DFT results

At the r2SCAN level, a slab cut parallel to the (101) plane of CoIn2 (ca. 8 Å thick, outermost cobalt exchanged for iron) shows a magnetic moment of 0.5 Bohr magnetons per atom.

At the PBEsol level, the (101) surface of La4PdNi in P4/mcc (7.1 Å film) shows a density of states within about 0.2 eV of the Fermi energy of 1.138 states/eV per atom.

At the PBEsol+D3 level, Al3AsSb2 (100) in No. 119 (10.6 Å slab) (remark: doubtful: it includes the strain energy of another functional's geometry) shows an E_surf of 0.8 J/m^2.

According to r2SCAN+rVV10, Mg3Sn5O8 in Cmm2 has an electron effective mass of 0.55 m_e.

At the PBEsol level, Ti-site Rh (Rh(Ti)) (3-fold site) in epsilon-titanium(II) oxide (site fraction 1/18) shows a ΔE_sub of 4.0 eV.

According to DD-r2SCANH, germanium(IV) sulfide (GeS2) in No. 43 has a calculated widest DOS gap near the Fermi level EF of 4.490 eV and a calculated energy gap between occupied and unoccupied states of 4.490 eV. Experiment gives GeS2 (phase not stated) a band gap of 3.4 eV.

According to r2SCAN, Mg4In4Sn (001) in No. 139 (4.4 Å slab) has a density of states within about 0.2 eV of the Fermi energy of 0.464 states/eV per atom.

According to PBEsol, a neutral Ta vacancy in Hf3TaRu4 in P4/mmm (32-atom cell) has a density of states within about 0.4 eV of the Fermi energy of 0.267 states/eV per atom.

At the r2SCAN+D4 level, the (110) surface plane of barium silicofluoride (BaSiF6) in No. 225 (15.1 Å slab) shows an E_surf of 0.6 J/m^2.

According to HSE06, a neutral As-site vacancy (V(As)) in AuGeAs2 in No. 122 (32-atom supercell, elemental reference states) (remark: doubtful: it includes the strain energy of another functional's geometry) has a defect formation enthalpy ΔHf of 1.5 eV.

At the PET-OMAD-S (machine-learned potential) level, Al-site Ga (Ga(Al)) in ZrCuAl2 in No. 123 (site fraction 1/16) shows a ΔE_sub of -0.1 eV.

At the WC level, marcasite-type ruthenium dinitride (001) (6.7 Å slab) shows a density of states within about 0.2 eV of the Fermi energy of 0.407 states/eV per atom.

At the HSE06 level, P substituting for O (4-fold site) in Li2HfTeO6 in R3 (1 in 24) shows an a of 5.223 Å, a c of 13.93 Å, a ⟨d⟩ from the doped site to its 4 NNs of 2.475 Å and a relative change in mean atomic volume of 3.807 %.

At the rVV10 level, an ultrathin sheet of bismuth diselenide (BiSe2) in No. 12 (1-layer) shows a calculated bandgap energy of 1.1 eV.

According to PET-OMat-S (machine-learned potential), Si substituting for C in KC in I41/acd (1 in 16) has a ΔE_sub of 1.5 eV.

At the r2SCAN level, Fe-site Co (Co(Fe)) (next to 8 Fe) in D03 Fe3Ga in No. 225 (site fraction 1/24) shows a ΔE_sub of -0.1 eV.

At the PBEsol level, Pd5Cu4 in No. 139 shows a bulk modulus B of 187 GPa.

According to r2SCAN+D3(BJ), S substituting for O (site 1 of 4) in K3V5O14 in P31m (1 in 28) has a calculated widest DOS gap near the Fermi level EF of 1.888 eV and a calculated energy gap between occupied and unoccupied states of 1.888 eV.

According to MACE-MPA-0 (machine-learned potential), ordered Sc4Te2.5S1.5Se in No. 1 has a transverse elastic wave velocity in the polycrystal of 2.617 km s⁻¹ and a θD from elastic constants of 298.1 K.

At the HISS level, the (110) surface of InGa2As3 in C2221 (16.5 Å film) (remark: doubtful: it includes the strain energy of another functional's geometry) shows an E_surf of 1.0 J/m^2.

According to PBEsol, a (010) film of TiRh2 (about 12 Å thick) has a density of states within about 0.2 eV of the Fermi energy of 0.842 states/eV per atom.

According to r2SCAN, ZnSnBi2 in No. 122 has a ΔEf of 0.0 eV/atom.

According to r2SCAN+D3(BJ), NbVO5 in No. 31 has a mh* (harmonic average over directions) of 2.144 m_e.

According to r2SCAN+SOC, Mn3FeB4 in Pm has a density of states within about 0.4 eV of the Fermi energy of 0.349 states/eV per atom, a largest atomic spin magnetic moment of 2.409 μB and a max. abs. orbital moment on a single atom of 0.033 μB.

According to vdW-DF2, 5H-CaAlSi in No. 187 has a density of states within about 0.4 eV of the Fermi energy of 0.320 states/eV per atom.

According to MACE-MPA-0 (machine-learned potential), Cs4RuO4 in No. 87 (remark: not the ground state) has a ΔEf of -1.3 eV/atom.

According to HSE06, a neutral O interstitial in AuHf in P4/nmm (32-atom cell, from the pure elements) (remark: doubtful: it includes the strain energy of another functional's geometry) has a defect formation enthalpy ΔHf of -4.9 eV.

According to PBEsol, Mn2Ge (10-10) in No. 194 (3.6 Å slab) has an E_surf of 1.9 J/m^2.

According to HSE06, Ga3NPSb (010) in No. 8 (5.6 Å slab) has an ionization potential (IP) of 5.5 eV.

At the PBEsol level, TiBi2 in No. 140 (remark: without LO-TO splitting) shows a highest phonon wavenumber at q = 0 (without LO–TO splitting) of 231 cm^-1.

According to r2SCAN, Ni3Au2CuSn6 (10-10) in No. 164 (3.5 Å slab) has an E_vac − EF of 4.5 eV.

According to r2SCAN, a slab cut parallel to the (010) plane of Fe2Zr3Si4 (approximately 8 Å thick, indexed in the ordered unit cell, with Cu on the outermost Fe sites) has an E_vac − EF of 4.4 eV.